Computed values

LAK on r2SCAN geometries gives an In atom (bonded to 5 O and 1 H; to 6 O without the defect; 2.28 Å from the defect) at an O vacancy holding two H (charge +2; as one H on metal and a hydroxyl; the missing O was bonded to 2 In, 1 Ga and 1 Zn; nearest metals Ga at 1.7 Å, Zn at 2.2 Å, In at 2.3 Å, In at 2.3 Å and In at 3.7 Å) in amorphous InGaZnO$_{4}$ generated with a cooling rate of 270 K/ps (remark: such values missed their lab check, which had only other elements; a learned potential made the glass) a QCC C_Q for In-115 of 196 MHz.

LAK on r2SCAN geometries gives an In atom (bonded to 5 O; 3.89 Å from the defect) at an O vacancy (charge 0; the missing O was bonded to 1 In and 3 Zn; nearest metals Zn at 1.4 Å, Zn at 1.8 Å, Zn at 1.9 Å, In at 2.3 Å and Zn at 3.0 Å) in amorphous In-Zn-O with In:Zn = 1:1 (remark: such values missed their lab check, which had only other elements; a learned potential made the glass) a QCC C_Q for In-115 of -315 MHz.

LAK on r2SCAN geometries predicts that an In atom (bonded to 6 O; 3.06 Å from the defect) at an O vacancy holding one H (charge -1; as H on metal; the missing O was bonded to 3 In; nearest metals In at 1.8 Å, In at 2.0 Å, In at 2.5 Å, Zn at 2.6 Å and In at 3.6 Å) in amorphous In-Ga-Zn oxide (In:Ga:Zn = 3:1:1) (remark: such values missed their lab check, which had only other elements; a learned potential made the glass; metals trap two of the electrons, and in HSE06 such forms are almost never as stable as charge +1) has a QCC C_Q for In-115 of 79 MHz.

DFT-r2SCAN gives an In atom (bonded to 5 O; 2.47 Å from the defect) at an O vacancy (charge 0; the missing O was bonded to 2 In and 2 Zn; nearest metals Zn at 1.7 Å, In at 1.8 Å, In at 2.5 Å, Zn at 2.6 Å and Zn at 3.5 Å) in amorphous phase of In-Ga-Zn-O with 1:1:2 cation stoichiometry (remark: such values missed their lab check, which had only other elements; a learned potential made the glass) a QCC C_Q for In-115 of 215 MHz and a η$_{Q}$ of 0.30.

LAK on r2SCAN geometries gives an In atom (bonded to 5 O and 1 H; to 6 O without the defect; 1.95 Å from the defect) at an O vacancy holding one H (charge +1; as H on metal; the missing O was bonded to 2 In and 2 Zn; nearest metals Zn at 1.9 Å, In at 2.1 Å, In at 2.9 Å, Zn at 3.1 Å and Ga at 3.1 Å) in amorphous In-Ga-Zn oxide (In:Ga:Zn = 3:1:2) (remark: such values missed their lab check, which had only other elements; a learned potential made the glass) a QCC C_Q for In-115 of -167 MHz.

DFT-r2SCAN predicts that an In atom (bonded to 6 O; 3.59 Å from the defect) at an O vacancy (charge +2; the missing O was bonded to 1 In, 1 Ga and 1 Zn; nearest metals Zn at 2.0 Å, Ga at 2.5 Å, In at 2.5 Å, Zn at 3.2 Å and Ga at 3.6 Å) in amorphous phase of In-Ga-Zn-O with 4:2:3 cation stoichiometry (remark: such values missed their lab check, which had only other elements; a learned potential made the glass) has a QCC C_Q for In-115 of -203 MHz and a η$_{Q}$ of 0.73.

DFT-r2SCAN gives an In atom (bonded to 6 O; 3.98 Å from the defect) at interstitial H (charge -1; as H on metal; nearest metals In at 1.9 Å, In at 1.9 Å, In at 2.9 Å, Zn at 3.3 Å and Ga at 3.4 Å) in amorphous phase of In-Ga-Zn-O with 2:1:1 cation stoichiometry (remark: such values missed their lab check, which had only other elements; a learned potential made the glass; usually not the lowest form at this charge) a QCC C_Q for In-115 of 170 MHz and a η$_{Q}$ of 0.47.

HSE06 on r2SCAN geometries predicts that an In atom (bonded to 5 O at 2.06 to 2.27 Å) in amorphous phase of In-Ga-Zn-O with 4:1:1 cation stoichiometry (pristine, quenched model 1) (remark: such values missed their lab check, which had only other elements; a learned potential made the glass; the sign means little, as η is near 1) has a QCC C_Q for In-115 of 143 MHz.